Calculated properties

Mg3AgAu6 in P21/m was studied in r2SCAN, where its formation energy equals -0.4 eV/atom.
iron zinc germanide (Fe6ZnGe) in P-6m2, no. 187 was studied in r2SCAN, where its colour CIELAB (L*) equals 80, its colour CIELAB (a*) equals 0.00, its colour CIELAB (b*) equals 0.00 and its colour CIELAB (C*) equals 0.00.
Within r2SCAN, lanthanum zinc silicide (La2Zn5Si3) in P-4m2, no. 115 is found to have a nearest neighbours (Zn–Si) of 2.44 Å, a nearest neighbours (Si–Si) of 2.50 Å, a nearest neighbours (Zn–Zn) of 2.53 Å and a nearest neighbours (La–Zn) of 3.27 Å.
Within r2SCAN, Mg5Au6Al intermetallic in Immm, no. 71 is found to have an interband ε2 (0.5 eV) of 88, an interband ε2 (0.75 eV) of 37, an interband ε2 (1 eV) of 25, an interband ε2 (1.25 eV) of 27, an interband ε2 (1.5 eV) of 32 and an interband ε2 (2 eV) of 16.
Within r2SCAN, ScAuAl intermetallic in P-62m, no. 189 (remark: metallic, and in good metals electrons carry most of the heat) is found to have a bulk over shear modulus of 3.38, a longitudinal sound speed of 4.49 km/s, a transverse sound speed of 2.07 km/s, a mean sound speed of 2.33 km/s, a Debye temperature of 262 K and a minimum lattice thermal conductivity of 0.69 W/(m K).
Within r2SCAN+rVV10, La6AsP2Te3 in C2/m, no. 12 is found to have a shear modulus of 37.9 GPa, a Young's modulus of 95.8 GPa, a Poisson ratio of 0.26, a density of 6.07 g/cm³, a hydrostatic bulk modulus of 67.7 GPa and a universal anisotropy index of 1.6.
Tl2Rh2SnS6 in P-31m was studied in r2SCAN shifted to the HSE06 gap, where its computed onset above band gap equals 0.94 eV, its onset of direct absorption at 10 per μm equals 2.34 eV, its direct absorption at 589 nm equals 3.2 per μm and its efficiency of an ideal solar cell 0.5 μm thick by direct absorption equals 14.4 %.
Within r2SCAN, Mg3Pd4 in R-3 is found to have a nearest neighbours (Mg–Pd) of 2.67 Å and a nearest neighbours (Pd–Pd) of 2.73 Å.
Er(OH)2Br in P21/m, no. 11 was studied in r2SCAN+rVV10, where its electron mass (at 7° from [101]) equals 0.76 m_e, its electron mass (along b) equals 0.98 m_e and its electron mass (at 14° from [10−1]) equals 2.3 m_e.
CsRbVSe3 in C2/m was studied in r2SCAN+rVV10, where its energy above hull equals 9 meV/atom, its cohesive energy equals 3.71 eV/atom and its density equals 4.04 g/cm³.
rubidium chromium fluoride (RbCrF6) in R-3, no. 148 was studied in r2SCAN+SOC, where its orbital moments (spins along c, Cr) equals -0.005 μB and its orbital moments (spins along a, Cr) equals -0.038 μB.
Pt2CuZn intermetallic in Fm-3m, no. 225 was studied in r2SCAN, where its interband ε2 (3 eV) equals 11 and its interband ε2 (5 eV) equals 6.9.